Relaxed structures from a DFT study of the reaction SiH3N(CH3)2* → N(CH3)2* + SiH3* on Si-terminated tetragonal MoSi2(112) precovered with 6.5 Br per nm²

They can include metastable forms and reference structures, such as a clean host or a free molecule. Learned potentials proposed many of the starting structures, and made any amorphous part.

A slab (Br8Mo24Si60), relaxed in rev-vdW-DF2 with the first 48 atoms held:
92
Lattice="12.8556 0 0 -3.222 9.6417 0 0 0 25" pbc="T T F"
Si 3.178 3.18 6
Si 9.606 3.18 6
Si -0.039 6.394 6
Si 6.389 6.394 6
Si 3.172 9.608 6
Si 9.6 9.608 6
Si 5.609 2.397 6.673
Si 12.036 2.397 6.673
Si 2.392 5.611 6.673
Si 8.82 5.611 6.673
Si -0.825 8.825 6.673
Si 5.603 8.825 6.673
Mo 1.581 1.583 7.321
Mo 8.009 1.583 7.321
Mo 4.793 4.797 7.321
Mo 11.22 4.797 7.321
Mo 1.576 8.011 7.321
Mo 8.004 8.011 7.321
Si 3.982 0.769 7.968
Si 10.41 0.769 7.968
Si 0.765 3.983 7.968
Si 7.193 3.983 7.968
Si 3.977 7.197 7.968
Si 10.404 7.197 7.968
Si 3.196 3.199 8.641
Si 9.624 3.199 8.641
Si -0.02 6.413 8.641
Si 6.407 6.413 8.641
Si 3.191 9.627 8.641
Si 9.619 9.627 8.641
Mo 5.597 2.385 9.289
Mo 12.024 2.385 9.289
Mo 2.38 5.599 9.289
Mo 8.808 5.599 9.289
Mo -0.836 8.813 9.289
Mo 5.591 8.813 9.289
Si 1.57 1.571 9.937
Si 7.997 1.571 9.937
Si 4.781 4.785 9.937
Si 11.209 4.785 9.937
Si 1.564 7.999 9.937
Si 7.992 7.999 9.937
Si 4 0.787 10.609
Si 10.428 0.787 10.609
Si 0.784 4.001 10.609
Si 7.212 4.001 10.609
Si 3.995 7.215 10.609
Si 10.423 7.215 10.609
Mo 9.608 3.199 11.239
Mo 3.184 3.202 11.266
Mo -0.025 6.388 11.271
Mo 6.408 6.386 11.269
Mo 3.2 9.63 11.254
Mo 9.617 9.619 11.278
Si 11.986 2.418 11.843
Si 5.616 2.397 11.867
Si 2.407 5.611 11.856
Si 8.756 5.658 11.871
Si -0.827 8.822 11.87
Si 5.624 8.82 11.864
Si 8.033 1.61 12.598
Si -1.472 4.747 12.601
Si 1.616 1.568 12.727
Si 4.814 4.777 12.695
Si 1.606 8.008 12.734
Si 8.011 7.995 12.793
Mo 4.02 0.78 13.108
Mo 4.004 7.222 13.094
Mo 10.42 0.798 13.158
Mo 0.848 4.019 13.249
Mo -2.372 7.245 13.212
Mo 7.222 3.932 13.268
Si 3.273 3.127 13.848
Si 0.066 6.388 13.832
Si 6.299 6.588 13.848
Si 9.666 9.498 13.848
Si 3.215 9.553 13.829
Si 9.525 4.885 13.99
Si -0.544 2.072 14.242
Si 5.72 2.186 14.488
Si 9.303 2.616 14.512
Si 2.764 5.502 14.459
Si -0.441 8.708 14.47
Si 5.613 8.899 14.511
Br 6.648 5.151 15.658
Br 9.942 6.397 15.776
Br 0.157 3.365 15.998
Br 5.483 2.071 16.744
Br 2.708 5.654 16.724
Br -0.522 8.803 16.735
Br 9.201 2.623 16.784
Br 5.628 8.614 16.764
